Calculated properties

Within PBE, B5AlP4As2 (Cm) is found to have a hole effective mass (harmonic mean over directions) of 0.256 mₑ.